DFT results

GLLB-SC gives SnSi4C5 (space group P3m1) a hole effective mass (harmonic mean over directions) of 0.589 m₀.
PBE predicts that trigonal SnSiC₂ (space group P3m1) ((0001) biaxial strain, ε = +2.4%) has a hole effective mass (harmonic mean over directions) of 0.424 m₀, a strain energy per atom of 16.52 meV per atom and a mean in-plane normal stress in the tension-positive convention of 8.243 GPa.
PBE+D3 gives tetragonal GaAl₂PAs₂ (space group I4̄m2) (at p = 2 GPa) a hole effective mass (harmonic mean over directions) of 0.228 m₀.
LDA gives monoclinic GeSiO₄ (space group C2) ((001) biaxial strain, ε = +0.8%) (remark: doubtful) a hole effective mass (harmonic mean over directions) of 3.247 m₀.
PBE+D4 gives high tridymite (SiO₂) ((112̄0) biaxial strain, ε = -2%) (remark: doubtful) a hole effective mass (harmonic mean over directions) of 1.520 m₀.
PBE gives rhombohedral Zn₃InScO₆ (space group R3m) a hole effective mass (harmonic mean over directions) of 1.476 m₀.
PBE predicts that an isolated sheet of BiSBr (+1.5% in-plane biaxial strain) (remark: doubtful) has a hole effective mass (harmonic mean over directions) of 0.288 m₀.
r2SCAN gives ScInN2 (space group Imma) (remark: doubtful) a hole effective mass (harmonic mean over directions) of 0.576 m₀.
GLLB-SC predicts that an isolated sheet of Pt₄SeS₇ (+1% in-plane biaxial strain) has a hole effective mass (harmonic mean over directions) of 1.060 m₀.
PBE gives orthorhombic NaLaZr₂O₆ (space group Pmm2) (remark: doubtful) a hole effective mass (harmonic mean over directions) of 1.855 m₀.
revTPSS predicts that monoclinic MnSiCO (space group Cm) has a hole effective mass (harmonic mean over directions) of 1.136 m₀ and a maximum atom-resolved spin moment of 4.151 μB.
PBE gives hexagonal HfSiC₂ (space group P6₃mc) ((0001) biaxial strain, ε = +1.6%) a hole effective mass (harmonic mean over directions) of 0.560 m₀.
SCAN gives monoclinic Ge₃Si₃N₈ (space group Pm) ((001) biaxial strain, ε = +1.5%) a hole effective mass (harmonic mean over directions) of 1.180 m₀.
PBE gives zinc-blende InP (space group F4̄3m) ((001) biaxial strain, ε = -1.2%) a hole effective mass (harmonic mean over directions) of 0.130 m₀. As measured, unstrained InP (F-43m) has a hole mass of 0.64 m_e (weighted average).
PBE gives monoclinic Pb₂SSe (space group P2₁/m) (remark: doubtful) a hole effective mass (harmonic mean over directions) of 0.140 m₀.
PBEsol+D3 predicts that trigonal Mg₄Se₃Te (space group P3m1) has a hole effective mass (harmonic mean over directions) of 0.466 m₀.
PBEsol gives tetragonal Pb₂HfSnO₆ (space group P4mm) (at the lattice parameters of Pb₂TiSnO₆) a hole effective mass (harmonic mean over directions) of 0.689 m₀.
LAK gives rhombohedral Li₂NbBiO₆ (space group R3) ([0001] axis strained by +2%, remaining dimensions unchanged) a hole effective mass (harmonic mean over directions) of 1.897 m₀.
optB88-vdW predicts that tetragonal LiInSe₂ (space group P4̄m2) has a hole effective mass (harmonic mean over directions) of 0.388 m₀, a GH of 14.67 GPa, an aggregate Young's modulus Y (VRH) of 38.61 GPa, a C11 of 67.59 GPa and a C12 of 16.04 GPa.
GLLB-SC predicts that hexagonal KCaCO₃F (space group P6̄m2) (remark: doubtful) has a hole effective mass (harmonic mean over directions) of 1.952 m₀.
PBE gives monoclinic CdZn₃O₄ (space group Cm) (under uniaxial strain of -1% in the [100] direction) a hole effective mass (harmonic mean over directions) of 0.241 m₀, a strain energy per atom of 0.421 meV per atom and a longitudinal stress in uniaxial tension (+) or compression (−) of -0.925 GPa.
PBEsol gives rutile SnO2 (space group P42/mnm) a hole effective mass (harmonic mean over directions) of 1.383 m₀.
PBE predicts that tetragonal RbCuMnS₂ (space group I4̄m2) ((001) plane strained biaxially by -4.5%, remaining dimensions unchanged) (remark: doubtful: the gap is so narrow that the bands may be inverted) has a hole effective mass (harmonic mean over directions) of 0.645 m₀.
PBEsol gives orthorhombic Pb₃SnTe₄ (space group Cmmm) (remark: doubtful: the gap is so narrow that the bands may be inverted) a hole effective mass (harmonic mean over directions) of 0.058 m₀.